Calculated properties

Formula	Symmetry	System	Theory	Lowest vibrational frequency of a small supercell strained 24.5% in shear (rigid translations removed, imaginary shown as negative) [THz]
GaAs	No. 216	under a constant hydrostatic pressure of 8 GPa, in shear on (111) along [11-2], other stresses relaxed, stress and strain counted from the hydrostatic state	r2SCAN	1.74